BaSr<sub>3</sub>Si<sub>6</sub> [Amm2]
functional: r2SCAN
remark: doubtful: the cell and its end members may not have kept one structure
mixing enthalpy with respect to Cmcm Sr<sub>2</sub>Si<sub>3</sub> and Cmcm Ba<sub>2</sub>Si<sub>3</sub>: -0.279 meV atom⁻¹